Simulation summary

TiSi2 in Fddd, C54 structure, axes b < a < c, in compression along [100], other stresses relaxed by r2SCAN (remark: not checked against measurements; in r2SCAN an instability sets in before the peak) => ideal compressive strength σc (first local maximum in true stress) 81.5 GPa, engineering compression strain ε_peak corresponding to the peak stress 14.8 %, ratio of theoretical strength to Young's modulus (σth/E) 0.250
RuSi in Pm-3m, in compression along [110], other stresses relaxed by RPBE (remark: not checked against measurements; in r2SCAN an instability sets in before the peak) => ideal compressive strength σc (first local maximum in true stress) 37.2 GPa, engineering compression strain ε_peak corresponding to the peak stress 13.1 %